{"compound": "ZnSe (zinc selenide)", "space_group": "R-3m", "method": "AFQMC", "cohesive energy [eV per atom]": 2.745, "experimental value": "ZnSe (F-43m): cohesive energy = 2.58 eV per atom (heats of formation)"}
{"compound": "CdPb3SSe3(010) surface", "space_group": "Cm", "system": "film 6.3 angstroms in thickness", "method": "HISS", "valence band maximum below the vacuum level [eV]": 5.19}
{"compound": "Bi2ZnSr6", "space_group": "P31m", "method": "hybrid DFT (HSE06)", "DOS within ~0.4 eV of E_F [states/eV per atom]": 0.569}
{"compound": "IrCoLaGe2(100) surface", "space_group": "I-4m2", "system": "film 6.1 angstroms in thickness", "method": "DFT (r2SCAN)", "surface energy γ [J m-2]": 1.58}
{"compound": "ZnCaTeO5", "space_group": "C2/c", "method": "DD-r2SCANH", "calculated largest E_g near the Fermi energy [eV]": 5.219, "calculated E_gap (HOMO-LUMO) [eV]": 5.219}
{"compound": "Cs2GeI4", "space_group": "I4/mmm", "system": "neutral iodine vacancy defect (next to 1 Ge), 35-atom supercell, elemental reference states", "method": "DFT (PBEsol)", "remark": "doubtful", "E_form [eV]": 2.12}
{"compound": "HgAg2GeS3Te(010) surface", "space_group": "Cm", "system": "film 12.0 angstroms in thickness", "method": "WC", "valence band maximum below the vacuum level [eV]": 5.64}
{"compound": "Ag5MgCa4", "space_group": "P4/mmm", "system": "strontium incorporated on the calcium sublattice (8-fold site), on 1 of 16 sublattice sites", "method": "DFT (PBEsol)", "DOS within ~0.4 eV of E_F [states/eV per atom]": 0.555}
{"compound": "Ga2RaBr6", "system": "neutral radium vacancy defect in a sheet, periodic cell with 36 atoms", "method": "MS1", "valence band maximum below the vacuum level [eV]": 6.31}
{"compound": "Mg3BN3 (magnesium boron nitride)", "space_group": "P6_3/m", "system": "(0001) facet, film 4.5 angstroms in thickness", "method": "DFT (PBEsol)", "valence band maximum below the vacuum level [eV]": 4.83}
{"compound": "TiPt8", "space_group": "I4/mmm", "method": "HISS", "DOS within ~0.4 eV of E_F [states/eV per atom]": 0.644}
{"compound": "Cd2Th", "space_group": "P6/mmm", "system": "indium incorporated on the cadmium sublattice, x_In = 8.33%", "method": "DFT (r2SCAN)", "unit cell dimension a [Å]": 5.067, "length of lattice vector c [Å]": 3.445, "average nearest-neighbor distance at the 3-coordinate dopant site [Å]": 2.951, "volume change per atom [%]": 0.422}
{"compound": "Ni3BaGe2", "space_group": "P6_3/mmc", "system": "gallium incorporated on the germanium sublattice, on 1 of 12 sublattice sites", "method": "DFT (PBEsol)", "ΔE_sub [eV]": 0.37}
{"compound": "LaTi2Rh2", "space_group": "I4/mmm", "system": "(100) surface, 4.3 Å film", "method": "DFT (PBEsol)", "remark": "doubtful", "DOS within ~0.2 eV of E_F [states/eV per atom]": 1.393}
{"compound": "GaIn5P6", "space_group": "C222", "system": "neutral interstitial phosphorus, periodic cell with 24 atoms", "method": "DFT (r2SCAN)", "maximum change in position of a host atom [Å]": 1.041}
{"compound": "In4Rh5Mn", "space_group": "P4/mmm", "method": "PET-OMat-S (machine-learned potential)", "mean atomic volume [Å^3/atom]": 16.4}